Relaxed structures from a DFT study of BP (F-43m); in shear on (111) along [1-10]

They can include metastable forms, forms that only their symmetry keeps from distorting, and reference structures, such as a clean host or a free molecule. Many lattices were held, and may come from another functional.

The crystal (1 B and 1 P atoms), relaxed in r2SCAN with its shear strain held at 1.4% and its other strains free:
2
Lattice="-1.5682 -0.9262 2.6182 1.6379 -0.9262 2.6182 0.0403 1.8507 2.6182" pbc="T T T"
P 0.029 0 1.964
B 1.637 -0.926 2.618

The crystal (1 B and 1 P atoms), relaxed in r2SCAN with its shear strain held at 3.5% and its other strains free:
2
Lattice="-1.5153 -0.9291 2.6194 1.6894 -0.9291 2.6194 0.1008 1.8481 2.6194" pbc="T T T"
P 0.072 -0.002 1.964
B 1.687 -0.929 2.62

The crystal (1 B and 1 P atoms), relaxed in r2SCAN with its shear strain held at 7% and its other strains free:
2
Lattice="-1.4258 -0.9395 2.6227 1.774 -0.9395 2.6227 0.2015 1.8393 2.6227" pbc="T T T"
P 0.143 -0.01 1.966
B 1.768 -0.94 2.624

The crystal (1 B and 1 P atoms), relaxed in r2SCAN with its shear strain held at 10.5% and its other strains free:
2
Lattice="-1.3348 -0.9565 2.6281 1.8572 -0.9565 2.6281 0.3022 1.8245 2.6281" pbc="T T T"
P 0.215 -0.022 1.968
B 1.849 -0.957 2.631

The crystal (1 B and 1 P atoms), relaxed in r2SCAN with its shear strain held at 14% and its other strains free:
2
Lattice="-1.2423 -0.9806 2.6356 1.9386 -0.9806 2.6356 0.4033 1.8039 2.6356" pbc="T T T"
P 0.286 -0.038 1.971
B 1.928 -0.982 2.641

The crystal (1 B and 1 P atoms), relaxed in r2SCAN with its shear strain held at 17.5% and its other strains free:
2
Lattice="-1.1489 -1.0133 2.6417 2.0193 -1.0133 2.6417 0.5041 1.7728 2.6417" pbc="T T T"
P 0.359 -0.062 1.973
B 2.003 -1.014 2.65

The crystal (1 B and 1 P atoms), relaxed in r2SCAN with its shear strain held at 21% and its other strains free:
2
Lattice="-1.0549 -1.0498 2.6479 2.0989 -1.0498 2.6479 0.6054 1.7384 2.6479" pbc="T T T"
P 0.433 -0.09 1.975
B 2.078 -1.051 2.658

The crystal (1 B and 1 P atoms), relaxed in r2SCAN with its shear strain held at 24.5% and its other strains free:
2
Lattice="-0.9605 -1.0916 2.6535 2.1782 -1.0916 2.6535 0.7066 1.6989 2.6535" pbc="T T T"
P 0.507 -0.121 1.977
B 2.153 -1.092 2.667

The crystal (1 B and 1 P atoms), relaxed in r2SCAN with its shear strain held at 28% and its other strains free:
2
Lattice="-0.8658 -1.1362 2.6555 2.2583 -1.1362 2.6555 0.8067 1.6551 2.6555" pbc="T T T"
P 0.582 -0.155 1.976
B 2.226 -1.135 2.671

The crystal (1 B and 1 P atoms), relaxed in r2SCAN with its shear strain held at 35% and its other strains free:
2
Lattice="-0.6712 -1.1995 2.6663 2.4314 -1.1995 2.6663 0.9888 1.591 2.6663" pbc="T T T"
P 0.742 -0.207 1.986
B 2.377 -1.195 2.68

The crystal (1 B and 1 P atoms), relaxed in r2SCAN with its shear strain held at 38.5% and its other strains free:
2
Lattice="-0.5734 -1.1865 2.7007 2.531 -1.1865 2.7007 1.0663 1.5999 2.7007" pbc="T T T"
P 0.837 -0.202 2.038
B 2.45 -1.178 2.688

The crystal (1 B and 1 P atoms), relaxed in r2SCAN with its shear strain held at 31.5% and its other strains free:
2
Lattice="-0.7689 -1.1699 2.6599 2.3444 -1.1699 2.6599 0.8985 1.6209 2.6599" pbc="T T T"
P 0.661 -0.183 1.98
B 2.302 -1.167 2.675

The crystal (1 B and 1 P atoms), relaxed in PBEsol with its shear strain held at 1.4% and its other strains free:
2
Lattice="-1.5636 -0.9234 2.6103 1.6328 -0.9234 2.6103 0.0405 1.8451 2.6103" pbc="T T T"
P 0.029 0 1.958
B 1.631 -0.923 2.61

The crystal (1 B and 1 P atoms), relaxed in PBEsol with its shear strain held at 3.5% and its other strains free:
2
Lattice="-1.5111 -0.9265 2.6113 1.6836 -0.9265 2.6113 0.1015 1.8423 2.6113" pbc="T T T"
P 0.072 -0.003 1.958
B 1.68 -0.927 2.612

The crystal (1 B and 1 P atoms), relaxed in PBEsol with its shear strain held at 7% and its other strains free:
2
Lattice="-1.4221 -0.9373 2.6143 1.7674 -0.9373 2.6143 0.2027 1.8331 2.6143" pbc="T T T"
P 0.144 -0.01 1.959
B 1.761 -0.937 2.616

The crystal (1 B and 1 P atoms), relaxed in PBEsol with its shear strain held at 10.5% and its other strains free:
2
Lattice="-1.3314 -0.9555 2.6191 1.8494 -0.9555 2.6191 0.3042 1.8171 2.6191" pbc="T T T"
P 0.215 -0.023 1.961
B 1.839 -0.956 2.623

The crystal (1 B and 1 P atoms), relaxed in PBEsol with its shear strain held at 14% and its other strains free:
2
Lattice="-1.239 -0.9828 2.6246 1.9295 -0.9828 2.6246 0.4058 1.7922 2.6246" pbc="T T T"
P 0.288 -0.043 1.962
B 1.915 -0.984 2.63

The crystal (1 B and 1 P atoms), relaxed in PBEsol with its shear strain held at 17.5% and its other strains free:
2
Lattice="-1.1457 -1.0156 2.6291 2.0087 -1.0156 2.6291 0.5073 1.7614 2.6291" pbc="T T T"
P 0.362 -0.067 1.963
B 1.989 -1.016 2.638

The crystal (1 B and 1 P atoms), relaxed in PBEsol with its shear strain held at 21% and its other strains free:
2
Lattice="-1.0514 -1.0564 2.6336 2.0862 -1.0564 2.6336 0.6096 1.723 2.6336" pbc="T T T"
P 0.436 -0.097 1.963
B 2.062 -1.057 2.646

The crystal (1 B and 1 P atoms), relaxed in PBEsol with its shear strain held at 24.5% and its other strains free:
2
Lattice="-0.9573 -1.1011 2.6345 2.1642 -1.1011 2.6345 0.7115 1.6794 2.6345" pbc="T T T"
P 0.51 -0.131 1.96
B 2.134 -1.1 2.65

The crystal (1 B and 1 P atoms), relaxed in PBEsol with its shear strain held at 28% and its other strains free:
2
Lattice="-0.8634 -1.1432 2.6347 2.2444 -1.1432 2.6347 0.8116 1.6378 2.6347" pbc="T T T"
P 0.585 -0.164 1.957
B 2.208 -1.141 2.654

The crystal (1 B and 1 P atoms), relaxed in PBEsol with its shear strain held at 31.5% and its other strains free:
2
Lattice="-0.7668 -1.1842 2.6336 2.3269 -1.1842 2.6336 0.9064 1.5962 2.6336" pbc="T T T"
P 0.662 -0.196 1.952
B 2.282 -1.181 2.657

The crystal (1 B and 1 P atoms), relaxed in PBEsol with its shear strain held at 38.5% and its other strains free:
2
Lattice="-0.5677 -1.2411 2.6339 2.4974 -1.2411 2.6339 1.085 1.5406 2.6339" pbc="T T T"
P 0.821 -0.24 1.945
B 2.43 -1.237 2.664

The crystal (1 B and 1 P atoms), relaxed in PBEsol with its shear strain held at 35% and its other strains free:
2
Lattice="-0.6679 -1.2203 2.6337 2.4103 -1.2203 2.6337 0.9982 1.5596 2.6337" pbc="T T T"
P 0.74 -0.225 1.948
B 2.356 -1.216 2.661

The crystal (1 B and 1 P atoms), relaxed in RPBE with its shear strain held at 1.4% and its other strains free:
2
Lattice="-1.5812 -0.9336 2.6401 1.6515 -0.9336 2.6401 0.0405 1.8664 2.6401" pbc="T T T"
P 0.029 0 1.98
B 1.65 -0.934 2.64

The crystal (1 B and 1 P atoms), relaxed in RPBE with its shear strain held at 3.5% and its other strains free:
2
Lattice="-1.5279 -0.9369 2.641 1.7035 -0.9369 2.641 0.1017 1.8635 2.641" pbc="T T T"
P 0.072 -0.003 1.98
B 1.701 -0.937 2.641

The crystal (1 B and 1 P atoms), relaxed in RPBE with its shear strain held at 7% and its other strains free:
2
Lattice="-1.4374 -0.9471 2.6444 1.7887 -0.9471 2.6444 0.203 1.8549 2.6444" pbc="T T T"
P 0.144 -0.01 1.982
B 1.783 -0.947 2.646

The crystal (1 B and 1 P atoms), relaxed in RPBE with its shear strain held at 10.5% and its other strains free:
2
Lattice="-1.3456 -0.9637 2.6498 1.8724 -0.9637 2.6498 0.3047 1.8404 2.6498" pbc="T T T"
P 0.217 -0.021 1.984
B 1.864 -0.964 2.653

The crystal (1 B and 1 P atoms), relaxed in RPBE with its shear strain held at 14% and its other strains free:
2
Lattice="-1.2524 -0.9876 2.6568 1.9543 -0.9876 2.6568 0.4068 1.8199 2.6568" pbc="T T T"
P 0.289 -0.038 1.987
B 1.943 -0.989 2.662

The crystal (1 B and 1 P atoms), relaxed in RPBE with its shear strain held at 17.5% and its other strains free:
2
Lattice="-1.1582 -1.021 2.6619 2.035 -1.021 2.6619 0.5091 1.7882 2.6619" pbc="T T T"
P 0.363 -0.062 1.988
B 2.018 -1.022 2.67

The crystal (1 B and 1 P atoms), relaxed in RPBE with its shear strain held at 21% and its other strains free:
2
Lattice="-1.063 -1.0583 2.667 2.1143 -1.0583 2.667 0.6118 1.7529 2.667" pbc="T T T"
P 0.438 -0.09 1.989
B 2.093 -1.059 2.678

The crystal (1 B and 1 P atoms), relaxed in RPBE with its shear strain held at 24.5% and its other strains free:
2
Lattice="-0.9675 -1.1009 2.6713 2.1934 -1.1009 2.6713 0.7144 1.7124 2.6713" pbc="T T T"
P 0.512 -0.122 1.99
B 2.166 -1.101 2.685

The crystal (1 B and 1 P atoms), relaxed in RPBE with its shear strain held at 28% and its other strains free:
2
Lattice="-0.8714 -1.1455 2.6717 2.2736 -1.1455 2.6717 0.8154 1.6677 2.6717" pbc="T T T"
P 0.588 -0.157 1.987
B 2.239 -1.145 2.688

The crystal (1 B and 1 P atoms), relaxed in RPBE with its shear strain held at 35% and its other strains free:
2
Lattice="-0.6747 -1.2126 2.6769 2.445 -1.2126 2.6769 1.0015 1.6003 2.6769" pbc="T T T"
P 0.748 -0.21 1.99
B 2.39 -1.208 2.695

The crystal (1 B and 1 P atoms), relaxed in RPBE with its shear strain held at 38.5% and its other strains free:
2
Lattice="-0.5751 -1.1996 2.7019 2.5462 -1.1996 2.7019 1.0779 1.6094 2.7019" pbc="T T T"
P 0.844 -0.205 2.031
B 2.465 -1.192 2.698

The crystal (1 B and 1 P atoms), relaxed in RPBE with its shear strain held at 31.5% and its other strains free:
2
Lattice="-0.7735 -1.1809 2.6737 2.359 -1.1809 2.6737 0.9092 1.6321 2.6737" pbc="T T T"
P 0.668 -0.185 1.988
B 2.315 -1.178 2.691
